When interstitial Ar in Cu2O (Pn-3m) (in the lowest form on its migration path) is calculated with r²SCAN (remark: depends on the cell's size; not checked against measurements), the lowest principal value of the elastic dipole (positive if it expands the crystal) (charge 0) is 15.6 eV, the middle principal value of the elastic dipole (positive if it expands the crystal) (charge 0) is 16.8 eV and the highest principal value of the elastic dipole (positive if it expands the crystal) (charge 0) is 18.3 eV.